Simulation summary

| Formula | Case | Functional | Remark | Isotropic C-13 hyperfine coupling of the atom with the most spin (charge state 0) [MHz] |
|---|---|---|---|---|
| extra hydrogen atom in an interstitial position near the SiO2/SiC(11-20) boundary (4H polytype) | on the a-SiO2 side, 1.8 Å from interface 1, bonds to O: 1 at charge +1, 1 at charge -1 | HSE06 | one site in one model; the H stays a proton, with its electrons on the stack's own atoms; this method missed its lab check | 98.6 |